Computed values

AlCuTi2 (Pmmm, No. 47), under +4.5% shear between [001] and [100] by PW91 → density of states within about 0.2 eV of the Fermi energy 1.020 states/eV per atom
WSiC2 (P63mc, No. 186), -3.6% biaxial strain in (10-10), no Poisson relaxation by PBE → density of states within about 0.2 eV of the Fermi energy 0.438 states/eV per atom, strain energy 58.07 meV/atom, mean in-plane stress σ_∥ (positive = tensile) -22.79 GPa
Ni3Fe (P4/mmm, No. 123) by PBE → density of states within about 0.2 eV of the Fermi energy 1.189 states/eV per atom, ⟨v_F⟩ 2.740 10⁵ m/s, spin polarisation near the Fermi level -66.52 %, maximum site-projected spin moment 2.578 μ_B; vs experiment: Ni3Fe (Cu3Au type, Pm-3m): ordered moment 2.97 μB (for Fe, ordered, neutron diffraction)
cubic Laves phase NaAu2 by PBE → density of states within about 0.2 eV of the Fermi energy 0.229 states/eV per atom
vanadium(V) oxide (Cmmm, No. 65), in the Ta2O5 lattice by PBE → density of states within about 0.2 eV of the Fermi energy 0.357 states/eV per atom
Hg3Sb2 (Pn-3m) by PBE → density of states within about 0.2 eV of the Fermi energy 0.437 states/eV per atom
Rh2YSi2 (I4/mmm, No. 139), under an applied pressure of 4 GPa by revTPSS → density of states within about 0.2 eV of the Fermi energy 0.395 states/eV per atom
GaInAs2 (R-3m, No. 166) by PBE → density of states within about 0.2 eV of the Fermi energy 0.578 states/eV per atom, ⟨v_F⟩ 7.520 10⁵ m/s
SnBiSbS4 (R3m), on the lattice of SnBiSbSe4 by r²SCAN+rVV10 → density of states within about 0.2 eV of the Fermi energy 0.464 states/eV per atom
HfZr2CN2 (P3m1, No. 156) by PBE → density of states within about 0.2 eV of the Fermi energy 0.293 states/eV per atom
InAu (P4/mmm, No. 123) by r²SCAN → density of states within about 0.2 eV of the Fermi energy 0.398 states/eV per atom
Fe4ZrLaSi4 (C2/m, No. 12) by r²SCAN+rVV10 → density of states within about 0.2 eV of the Fermi energy 0.710 states/eV per atom
PdAuPb4Sb4 (C222), on the lattice of PdAuSn4Sb4 by PBE → density of states within about 0.2 eV of the Fermi energy 0.492 states/eV per atom
PdPt3 (Cmmm, No. 65), under uniaxial strain of -1% in the [100] direction by PBEsol → density of states within about 0.2 eV of the Fermi energy 1.830 states/eV per atom, strain energy 0.975 meV/atom, uniaxial stress σ (positive in tension) -2.168 GPa
AlGa (R-3m, No. 166) by PBEsol → density of states within about 0.2 eV of the Fermi energy 0.401 states/eV per atom, ⟨v_F⟩ 14.11 10⁵ m/s, ΔE (vs. Cmmm phase) 8.48 meV/atom
Fe5Co2Pd2Ni (Amm2), +2% uniaxial strain along [100], other dimensions held by PBEsol → density of states within about 0.2 eV of the Fermi energy 0.876 states/eV per atom, spin polarisation near the Fermi level -65.94 %, maximum site-projected spin moment 2.826 μ_B, strain energy 3.923 meV/atom, uniaxial stress σ (positive in tension) 5.081 GPa
Ga4As3Bi (Pmm2), -0.75% biaxial strain in the (001) plane by RPBE → density of states within about 0.2 eV of the Fermi energy 0.012 states/eV per atom
Sn2CuAuPd4 (Amm2, No. 38) by PBEsol → density of states within about 0.2 eV of the Fermi energy 0.408 states/eV per atom
TaReSe3Te (P3m1), at 6 GPa by SCAN → density of states within about 0.2 eV of the Fermi energy 0.653 states/eV per atom
PdTe2 (P-3m1) by revPBE → density of states within about 0.2 eV of the Fermi energy 0.487 states/eV per atom, ⟨v_F⟩ 6.380 10⁵ m/s
GaCo3Mn3Ge (P4mm, No. 99) by PBEsol → density of states within about 0.2 eV of the Fermi energy 0.886 states/eV per atom, spin polarisation near the Fermi level 5.52 %, maximum site-projected spin moment 2.234 μ_B
hcp rhenium (P63/mmc, No. 194), +1.5% biaxial strain in (0001), no Poisson relaxation by LDA → density of states within about 0.2 eV of the Fermi energy 0.837 states/eV per atom, strain energy 17.29 meV/atom, mean in-plane stress σ_∥ (positive = tensile) 13.27 GPa
WNi (Pmm2, No. 25), (001) in-plane biaxial strain of -0.5% by LDA → density of states within about 0.2 eV of the Fermi energy 0.903 states/eV per atom
In2Au (R3m, No. 160), under uniaxial strain of +0.75% in the [0001] direction by PBE → density of states within about 0.2 eV of the Fermi energy 0.440 states/eV per atom, ⟨v_F⟩ 10.56 10⁵ m/s, strain energy 0.181 meV/atom, uniaxial stress σ (positive in tension) 0.187 GPa